First-principles data

RPBE//r2SCAN+rVV10 gives the reaction O-H* + Mn(iPr-amd)2 → O-Mn(iPr-amd)* + HiPr-amd (first ligand exchange; iPr-amd = N,N'-diisopropylacetamidinato) on α-cristobalite SiO2(101) with 4.9 single silanols per nm² (1.63 nm² cell) (remark: r2SCAN+rVV10 missed its lab check on barriers; a lower path may exist; a second program differs on some of this step's energies) an activation barrier from the adsorbed state of 0.65 eV, a transition-state energy relative to the separated reactants of 1.28 eV, an E_b,rev referenced to the adsorbed products of 0.49 eV and an energetic span of the reaction path, desorption included (largest rise from any state to a later one) of 1.28 eV. RPBE//r2SCAN+rVV10 predicts that the etch step (*Ge)GeH2F + HF(g) + H2O(g) → *GeH + GeH2F2(g) + H2O(g) (HF breaking the last Ge-Ge back bond, with H2O as the proton's relay) on Ge(111) with a single hydrogen atom chemisorbed on each first-layer germanium atom (1.25 nm² supercell) (remark: r2SCAN+rVV10 missed its lab check on barriers; a higher saddle may lie on the way; the saddle covers only part of the step) has an energy barrier from the adsorbed reactants to the transition state of 1.43 eV, a transition-state energy relative to the separated reactants of 1.09 eV and a reverse activation barrier with respect to the adsorbed final state of 1.19 eV.